With r²SCAN, we obtain for Ba₂HfS₆V (space group Fm3̄m) a mean atoms-in-molecules (AIM) charge on Ba of 1.55 e, a mean atoms-in-molecules (AIM) charge on Hf of 2.22 e, a mean atoms-in-molecules (AIM) charge on V of 1.66 e and a mean atoms-in-molecules (AIM) charge on S of -1.16 e. Calculations on Al₂IrV (space group P4/mmm) with r²SCAN yield a mean atoms-in-molecules (AIM) charge on V of 0.12 e, a mean atoms-in-molecules (AIM) charge on Ir of -2.81 e and a mean atoms-in-molecules (AIM) charge on Al of 1.35 e.